Computed values

| compound | space group | system | method | result |
|---|---|---|---|---|
| Nb3S2 | #139 | - | DFT (LDA) | electronic DOS in a window of about ±0.4 eV centered on the Fermi energy 0.567 states/eV per atom |
| CsCl-type LaTl | Pm-3m | - | DFT (LDA) | electronic DOS in a window of about ±0.4 eV centered on the Fermi energy 0.958 states/eV per atom |
| GaPt10Sn | #2 | - | optB88-vdW | electronic DOS in a window of about ±0.4 eV centered on the Fermi energy 0.848 states/eV per atom |
| Al6Cu2Pt3Rh | #107 | (001)-plane biaxial strain: +1% | hybrid DFT (HSE06) | electronic DOS in a window of about ±0.4 eV centered on the Fermi energy 0.277 states/eV per atom; strain energy per atom 1.741 meV atom⁻¹; average in-plane stress (tensile positive) 2.106 GPa |